{"compound": "a single Co adatom on bare β-Si3N4(0001)", "method": "r2SCAN+rVV10", "remark": "the surface is metastable, as it has a lower form", "adatom–N bond length (shortest) at the lowest-barrier diffusion transition state [Å]": 1.88, "adatom z coordinate at the saddle point of the easiest hop, with the clean surface's topmost atom at z = 0 [Å]": 0.84, "q_Bader at the saddle point of the easiest hop [e]": 0.52, "magnitude of the adatom's Hirshfeld magnetic moment (spin only) at the easiest hop's transition state [μ_B]": 2.36}
{"compound": "single Ge adatom on 1L h-BN", "method": "r2SCAN+rVV10", "nearest-neighbour distance to N at the preferred adsorption site [Å]": 2.34, "adatom z coordinate at its ground-state site, with the clean surface's topmost atom at z = 0 [Å]": 2.54, "QTAIM (Bader) charge at the minimum-energy site [e]": 0.02, "adatom spin moment magnitude (Hirshfeld) at the preferred adsorption site [μ_B]": 1.59}
{"compound": "Na/GaN(10-10) (single adatom, bare surface)", "method": "r2SCAN+rVV10", "remark": "may depend on the cell and k-mesh", "adatom–N bond length (shortest) at the lowest-barrier diffusion transition state [Å]": 2.44, "adatom z coordinate at the saddle point of the easiest hop, with the clean surface's topmost atom at z = 0 [Å]": 1.82, "q_Bader at the saddle point of the easiest hop [e]": 0.84, "magnitude of the adatom's Hirshfeld magnetic moment (spin only) at the easiest hop's transition state [μ_B]": 0.11}
{"compound": "Pd/AlN(10-10) (single adatom, bare surface)", "method": "r2SCAN+rVV10", "nearest-neighbour distance to N at the preferred adsorption site [Å]": 2.07, "adatom z coordinate at its ground-state site, with the clean surface's topmost atom at z = 0 [Å]": 1.66, "QTAIM (Bader) charge at the minimum-energy site [e]": -0.26, "adatom spin moment magnitude (Hirshfeld) at the preferred adsorption site [μ_B]": 0.00}